DFT results

| Formula | Space group | Theory | Remark | Energy of formation [eV/atom] |
|---|---|---|---|---|
| WTi5Al2 | #115 | BEEF-vdW | doubtful: it includes the strain energy of another functional's geometry | -0.2 |